Simulation summary

compound & space group & system & method & remark & result \\
\hline
BaSi2 & P4332 & +1.5% biaxial strain in the (001) plane & SevenNet-0 (machine-learned potential) & - & strain energy 0.031 meV per atom; average in-plane normal stress (+ tensile, − compressive) 0.056 GPa \\
C₁₆H₁₀CdN₄O₂ & P1̄ & - & DFT-LDA & doubtful & conduction-band effective mass 4.29 mₑ \\
AlFeOsTi & F4̄3m & (001) plane strained biaxially by +2.4% & DFT (PBEsol) & - & total magnetic moment per atom 0.21 μB/atom \\
CuZrGe & I4/mmm & - & DFT (r2SCAN) & - & electronic density of states near the Fermi level (within about 0.2 eV) 0.284 states/eV per atom \\
SnZrS₂Se₂ & P3m1 & - & GLLB-SC & - & directional harmonic mean hole mass ⟨1/mh*⟩⁻¹ 0.393 mₑ \\
Ge₆Se₅Te & C2/m & uniaxial strain ε = +3% along [100] & DFT (r2SCAN) & doubtful: the gap is so narrow that the bands may be crossed or inverted & computed bandgap 0.13 eV \\
Cr₂FeSrO₈ & P3̄m1 & ε = +2% along [112̄0], all other strain components zero & HSE12s & - & max. atomic spin moment ms 4.260 μB \\
RhBa₃C₃N₃ & P6₃/m & under 8 GPa pressure & ωB97X & - & computed bandgap 5.17 eV \\
Föppl-structure dilithium peroxide & - & - & DFT (r2SCAN) & - & conduction-band effective mass 0.93 mₑ \\
ScLaNa₂Te₄ & P2/m & using the Na₂YScTe₄ cell parameters & DFT (PBEsol) & - & Debye temperature from elastic constants 212.4 K \\
cubic Laves phase Co₂Y & Fd3̄m & - & DFT (PBEsol) & - & electronic density of states near the Fermi level (within about 0.2 eV) 1.301 states/eV per atom; DOS spin polarization near EF -46.63 %; max. atomic spin moment ms 1.042 μB \\
Ir₂Nb & C2/m & - & MACE-MPA-0 (machine-learned potential) & - & G_Hill 107.2 GPa; E_Hill 285.6 GPa; Hill-averaged Poisson ratio 0.333; longitudinal wave speed cL in a polycrystal 5.006 km/s; transverse sound velocity vt of the polycrystalline aggregate 2.507 km/s; Debye temperature from elastic constants 335.8 K \\